DFT results

## ScCsI3 (P63/mmc)
r²SCAN+rVV10 results
formation energy: -1.54 eV per atom

## Co2MnH3 (Pmmm)
r²SCAN results
net magnetic moment: 1.00 μB per atom